{"compound": "Mg3Au2In", "space_group": "No. 123", "method": "DFT (LDA)", "mean atomic volume [Å³/atom]": 18.2}
{"compound": "PtSnSe", "space_group": "No. 29", "method": "PET-MAD-S 1.6 (machine-learned potential)", "mean atomic volume [Å³/atom]": 21.1}
{"compound": "BaPtAu4", "space_group": "No. 65", "system": "at 4 GPa", "method": "HISS", "mean atomic volume [Å³/atom]": 20.8}
{"compound": "BaLu2O3", "space_group": "No. 164", "method": "HSEsol+SOC", "mean atomic volume [Å³/atom]": 15.0}
{"compound": "Co2TaSi2", "space_group": "No. 139", "method": "DFT (LDA)", "mean atomic volume [Å³/atom]": 12.2}
{"compound": "GaAl4N2As3", "space_group": "No. 119", "method": "LC-ωPBE", "mean atomic volume [Å³/atom]": 16.4}
{"compound": "Sr2PdPtGe6", "space_group": "No. 38", "method": "DFT (r2SCAN)", "mean atomic volume [Å³/atom]": 20.6}
{"compound": "Ba2ZrTiO6", "space_group": "No. 225", "system": "+0.75% uniaxial strain along [111]", "method": "DFT (PBEsol)", "mean atomic volume [Å³/atom]": 13.5}
{"compound": "Mg2Pb4S5Se", "space_group": "No. 25", "method": "Hartree-Fock", "mean atomic volume [Å³/atom]": 28.7}
{"compound": "Ag2SnSeSTe", "space_group": "No. 9", "method": "SevenNet-0+D3(BJ) (machine-learned potential)", "mean atomic volume [Å³/atom]": 28.0}
{"compound": "FePd2Pt", "space_group": "Fmmm", "method": "MACE-MPA-0 (machine-learned potential)", "mean atomic volume [Å³/atom]": 14.8}
{"compound": "MgHf2In3", "space_group": "No. 123", "method": "hybrid DFT (HSE06)", "mean atomic volume [Å³/atom]": 21.9}
{"compound": "CaYPdAg", "space_group": "No. 216", "method": "TPSS", "mean atomic volume [Å³/atom]": 22.6}
{"compound": "Ag2Cu3Zn", "space_group": "No. 123", "method": "HISS+SOC", "mean atomic volume [Å³/atom]": 14.2}
{"compound": "Na2TlBiI6", "space_group": "No. 146", "method": "DFT (PBEsol)", "mean atomic volume [Å³/atom]": 40.7}
{"compound": "Ir3In2Al", "space_group": "No. 123", "system": "+1.2% biaxial strain in the (001) plane", "method": "DFT (PBEsol)", "mean atomic volume [Å³/atom]": 15.6}